pristine W(110), reaction Hf(NMe2)4 → Hf(NMe2)3* + NMe2* (Hf(NMe2)4 = tetrakis(dimethylamido)hafnium) at a full inhibitor layer of 3-hexyne (bound by hexyne → C6H9* + ½ H2; 3.4 per nm²), less one molecule per cell,, cell footprint 1.48 nm² by r²SCAN+rVV10 -> Hf–N distance between the reacting atoms in the transition state 3.02 angstrom, N–W distance between the reacting atoms in the transition state 3.42 angstrom
pristine Cu(111), reaction Hf(NMe2)4 → Hf(NMe2)3* + NMe2* (Hf(NMe2)4 = tetrakis(dimethylamido)hafnium) at a full inhibitor layer of butyl(dimethylamino)dimethylsilane (bound by SiMe2(nBu)(NMe2) → SiC8H20N* + ½ H2; 1.3 per nm²), cell footprint 1.48 nm² by r²SCAN+rVV10 (remark: an unconfirmed saddle; the inhibitors move aside, over an unknown barrier) -> Hf–N distance between the reacting atoms in the transition state 2.89 angstrom, Hf–Cu distance between the reacting atoms in the transition state 2.87 angstrom, N–Cu distance between the reacting atoms in the transition state 2.04 angstrom